DFT results

r2SCAN run on Sc2Pd5Au (Pbam) finished: optical reflectivity R at 450 nm = 70 %, optical reflectivity R at 550 nm = 62 %, optical reflectivity R at 633 nm = 58 %, optical reflectivity R at 650 nm = 57 %
r2SCAN run on LaCu2InSn (P4/nmm) finished: optical reflectivity R at 450 nm = 46 %, optical reflectivity R at 550 nm = 49 %, optical reflectivity R at 633 nm = 49 %, optical reflectivity R at 650 nm = 50 %
r2SCAN run on Sr3Zn4Sn4 (Immm) finished: optical reflectivity R at 450 nm = 54 %, optical reflectivity R at 550 nm = 56 %, optical reflectivity R at 633 nm = 53 %, optical reflectivity R at 650 nm = 51 %
r2SCAN run on CaZn3Al2 (Cmcm) finished: optical reflectivity R at 450 nm = 73 %, optical reflectivity R at 550 nm = 70 %, optical reflectivity R at 633 nm = 68 %, optical reflectivity R at 650 nm = 67 %
r2SCAN run on Sc9Mg5Ni4 (P4/mmm) finished: optical reflectivity R at 450 nm = 53 %, optical reflectivity R at 550 nm = 51 %, optical reflectivity R at 633 nm = 49 %, optical reflectivity R at 650 nm = 50 %
r2SCAN run on HfNi4Au (F-43m) finished: optical reflectivity R at 450 nm = 45 %, optical reflectivity R at 550 nm = 62 %, optical reflectivity R at 633 nm = 66 %, optical reflectivity R at 650 nm = 66 %
r2SCAN run on Mg2Pd3In (P-3m1) finished: optical reflectivity R at 450 nm = 39 %, optical reflectivity R at 550 nm = 58 %, optical reflectivity R at 633 nm = 74 %, optical reflectivity R at 650 nm = 77 %
r2SCAN run on LaMgRhSn2 (P4/nmm) finished: optical reflectivity R at 450 nm = 45 %, optical reflectivity R at 550 nm = 51 %, optical reflectivity R at 633 nm = 54 %, optical reflectivity R at 650 nm = 54 %
r2SCAN run on Ta2NiGe (P21/m) finished: optical reflectivity R at 450 nm = 44 %, optical reflectivity R at 550 nm = 47 %, optical reflectivity R at 633 nm = 49 %, optical reflectivity R at 650 nm = 50 %
r2SCAN run on ordered SrSn1.5Ge0.5 (Imm2) finished: optical reflectivity R at 450 nm = 49 %, optical reflectivity R at 550 nm = 47 %, optical reflectivity R at 633 nm = 40 %, optical reflectivity R at 650 nm = 39 %
r2SCAN run on Sr2Ga2Al3 (C2/m) finished: optical reflectivity R at 450 nm = 55 %, optical reflectivity R at 550 nm = 53 %, optical reflectivity R at 633 nm = 52 %, optical reflectivity R at 650 nm = 52 %
r2SCAN run on CaLaPtGe2 (C2/m) finished: optical reflectivity R at 450 nm = 42 %, optical reflectivity R at 550 nm = 42 %, optical reflectivity R at 633 nm = 43 %, optical reflectivity R at 650 nm = 44 %